Calculated properties

VW3Se6Te2 (P-6m2, No. 187) | HSE06+D3(BJ) (remark: doubtful: it includes the strain energy of another functional's geometry) | formation energy: -0.53 eV per atom
Co7Cu (Fm-3m, No. 225) | BEEF-vdW | formation energy: 0.08 eV per atom
Ti2TaVN2 (P4mm) | PET-OMat-S (machine-learned potential) | formation energy: -1.15 eV per atom
Mg2ScBiO6 (R3, No. 146) | MACE-MPA-0 (machine-learned potential) | formation energy: -2.41 eV per atom
VWFe2Co8 (P-4m2, No. 115) | MACE-MPA-0 (machine-learned potential) | formation energy: 0.04 eV per atom
CuSiSbS (R3m, No. 160) | RPA@r²SCAN | formation energy: -0.27 eV per atom
NaRhF6 (R-3, No. 148) | r²SCAN | formation energy: -2.00 eV per atom
BiMoN2 (R-3m, No. 166) | RPA@r²SCAN (remark: doubtful: it includes the strain energy of another functional's geometry) | formation energy: 0.37 eV per atom
Cu2SnSiF12 (P-1) | r²SCAN | formation energy: -2.57 eV per atom
Mg3HfTi2Cu6 (Cmmm, No. 65) | MACE-MPA-0 (machine-learned potential) | formation energy: -0.10 eV per atom
BaNbAs2O8 (P-3m1) | PBEsol | formation energy: -1.97 eV per atom
Ti3Ni2In3 (P-62m, No. 189) | PBEsol | formation energy: -0.31 eV per atom
La4AsTe3 (Cmmm, No. 65) | r²SCAN+SOC (remark: doubtful: it includes the strain energy of another functional's geometry) | formation energy: -1.87 eV per atom
NaLi2LaP2 (P-3m1) | PBEsol | formation energy: -0.93 eV per atom
CsRb2Ag3BiSb (R3m, No. 160) | WC (remark: doubtful: it includes the strain energy of another functional's geometry) | formation energy: -0.29 eV per atom
ordered Cd0.25Hg0.75S (Pc, No. 7) | PBEsol | formation energy: -0.28 eV per atom